Simulation summary

BEEF-vdW on rev-vdW-DF2 geometries predicts that an ordered monolayer of the phosphonic acid C6H7O3P (R-PO(OH)2 → RPO3H* + ½ H2, R = phenyl) on bare WC(0001), ending in W (remark: not checked against measurements; a small difference, which magnifies errors) has a reaction energy per added molecule (on going from 3.42 to 3.90 per nm², negative if favourable) of -3.2 eV and a reaction energy per added molecule (on going from 3.90 to 4.55 per nm², negative if favourable) of -3.8 eV.

PBEsol on HSE06 geometries gives a Mo dopant on an In site complexed with a N dopant on an O site in cubic indium sesquioxide (charge +1, spin 1/2, on the In site with 6 O at a mean 2.19 Å, about C1 symmetry, nucleus: N with 1 Mo at 1.76 Å and 3 In at 2.25 to 2.46 Å, part of the defect, 1.76 Å from the atom with the most spin) (remark: not a gapped ground state in this method) an isotropic ¹⁴N hyperfine coupling a of -1.21 MHz, an axial ¹⁴N hyperfine coupling b (A∥ = a + 2b) of 1.20 MHz, a quadrupole coupling eQVzz/h of ¹⁴N of -1.66 MHz and a net spin on the atom (in its Voronoi cell) of -0.027 electrons.

r2SCAN ΔSCF predicts that an N atom (bonded to 1 N at 1.41 Å and 4 Ti at 2.02 to 2.26 Å; 2.7 Å from the defect's centre; in the electrode's outer plane) at interstitial O (2.3 Å into the electrode from the electrode's outer plane) in a stack of TiN(001)/a-ZrO2/TiN(001) MIM structure with 5.2 added oxygen atoms per nm² (remark: atoms' shifts narrowly missed their lab check; one small model of the interface; includes a wider rearrangement of the stack; atoms move off their sites) has a core-level N 1s binding energy (from the Fermi level, calibrated to one measured line) of 397.96 eV and a core-level N 1s binding-energy shift (relative to the mean line inside the electrode without the defect) of 0.68 eV.

r2SCAN+rVV10//rev-vdW-DF2 predicts that Co(acac)3 adsorbed on Si-terminated CoSi2(111) precovered with 4.0 I per nm² (1.49 nm² cell, acac: acetylacetonate) (remark: the same calculation in rev-vdW-DF2 missed its lab check on clean surfaces; it binds differently on the clean surface) has a change in adsorption energy from the clean surface (positive if weaker) of 0.15 eV.